Stillinger-Weber (force field) gives Cd6 S1 Se4 Te1 [Cm, monoclinic] a transverse speed of sound in a polycrystal of 2.298 km/s and an elastic Debye temperature of 250.0 K. SevenNet-0 (machine-learned potential) gives ordered Mg₀.₅Zn₀.₅Ga₂O₄ [F4̄3m, cubic] a transverse speed of sound in a polycrystal of 3.427 km/s and an elastic Debye temperature of 517.1 K. Stillinger-Weber (force field) predicts that ordered Cd₀.₆Hg₀.₄S₀.₂Te₀.₈ [Cm, monoclinic] has a transverse speed of sound in a polycrystal of 1.690 km/s and an elastic Debye temperature of 177.8 K. MACE-MPA-0 (machine-learned potential) gives ordered Na₁.₇₅Li₀.₂₅Se [P4̄3m, cubic] a transverse speed of sound in a polycrystal of 2.459 km/s and an elastic Debye temperature of 275.4 K. SevenNet-l3i5+D3(BJ) (machine-learned potential) gives LaLu2YO6 [Pm] a transverse speed of sound in a polycrystal of 2.398 km/s and an elastic Debye temperature of 334.9 K. SevenNet-0 (machine-learned potential) gives Hf2 O8 Ti1 V1 [Cm, monoclinic] a transverse speed of sound in a polycrystal of 2.825 km/s and an elastic Debye temperature of 397.4 K. SevenNet-0 (machine-learned potential) gives ordered Rb₀.₇₅Na₀.₂₅MgF₃ [Im3̄m, cubic] a transverse speed of sound in a polycrystal of 3.208 km/s and an elastic Debye temperature of 444.0 K. SevenNet-0 (machine-learned potential) predicts that Pb3 S3 Se1 Sn3 Te2 [Cm, monoclinic] has a transverse speed of sound in a polycrystal of 1.243 km/s and an elastic Debye temperature of 134.9 K.